DFT results

DFT-r2SCAN gives Ti₃NSe₃ [P2₁/m] a nearest-neighbour Ti–N distance of 2.04 Å and a nearest-neighbour Ti–Se distance of 2.47 Å.
DFT-r2SCAN gives Ca₃LaCo₈P₈ [P4/mmm] a nearest-neighbour Co–P distance of 2.21 Å, a nearest-neighbour Ca–P distance of 3.00 Å and a nearest-neighbour La–P distance of 3.16 Å.
r2SCAN+rVV10 predicts that Fr₂SeBr₆ [Fm-3m] has a nearest-neighbour Se–Br distance of 2.59 Å and a nearest-neighbour Fr–Br distance of 3.82 Å.
DFT-r2SCAN predicts that La4PtAl [P21/m] has a nearest-neighbour La–Pt distance of 2.82 Å and a nearest-neighbour La–Al distance of 3.21 Å.
DFT-r2SCAN predicts that Sc₆Pd₂In [Immm] has a nearest-neighbour Sc–Pd distance of 2.60 Å and a nearest-neighbour Sc–In distance of 2.95 Å.
DFT-r2SCAN gives BaLaGa [P4/nmm] a nearest-neighbour La–Ga distance of 3.15 Å and a nearest-neighbour Ba–Ga distance of 3.29 Å.
DFT-r2SCAN gives Ca₃Au₈Ga₃ [C2/m] a nearest-neighbour Au–Ga distance of 2.49 Å and a nearest-neighbour Ca–Au distance of 3.06 Å.
DFT-r2SCAN predicts that LaAg₂In₃ [Immm] has an Ag–Ag nearest-neighbor distance of 2.72 Å, an In–In nearest-neighbor distance of 2.74 Å, a nearest-neighbour Ag–In distance of 2.77 Å and a nearest-neighbour La–Ag distance of 3.35 Å.
DFT-r2SCAN gives Ti₂MnNiRh₂Al₂ [P-4m2] a nearest-neighbour Ti–Mn distance of 2.55 Å, a nearest-neighbour Ti–Rh distance of 2.55 Å, a nearest-neighbour Mn–Al distance of 2.58 Å, a nearest-neighbour Rh–Al distance of 2.58 Å and a nearest-neighbour Ni–Al distance of 2.59 Å.
DFT-r2SCAN predicts that Hf₄FeP [P4/mcc] has a Fe–Fe nearest-neighbor distance of 2.64 Å, a P–P nearest-neighbor distance of 2.64 Å and a nearest-neighbour Hf–Fe distance of 2.72 Å.
DFT-r2SCAN gives Cs4YAc3O8 [R-3m] a nearest-neighbour Y–O distance of 2.38 Å, a nearest-neighbour Ac–O distance of 2.52 Å and a nearest-neighbour Cs–O distance of 3.13 Å.
r2SCAN+rVV10 gives C₃H₉N₃O₂ [P2₁2₁2₁] a nearest-neighbour H–N distance of 1.01 Å, a nearest-neighbour C–H distance of 1.09 Å, a nearest-neighbour C–O distance of 1.25 Å and a nearest-neighbour C–N distance of 1.33 Å.
DFT-r2SCAN predicts that Ca₄Cu₂Ga₃ [C2/m] has a nearest-neighbour Cu–Ga distance of 2.51 Å and a nearest-neighbour Ca–Cu distance of 2.89 Å.
DFT-r2SCAN predicts that RaH₂SiP₄O₁₄ [P-1] has a nearest-neighbour H–O distance of 1.02 Å, a nearest-neighbour P–O distance of 1.50 Å, a nearest-neighbour Si–O distance of 1.75 Å and a nearest-neighbour Ra–O distance of 2.75 Å.
r2SCAN+rVV10 predicts that MgZrCl₆ [P-31c] has a nearest-neighbour Zr–Cl distance of 2.48 Å and a nearest-neighbour Mg–Cl distance of 2.50 Å.
DFT-r2SCAN gives Cs₃KCd₂Pb₂ [Pm] a nearest-neighbour Cd–Pb distance of 2.84 Å, a nearest-neighbour K–Pb distance of 3.92 Å, a nearest-neighbour Cs–Pb distance of 3.93 Å, a nearest-neighbour Cs–K distance of 4.02 Å and a Cs–Cs nearest-neighbor distance of 4.05 Å.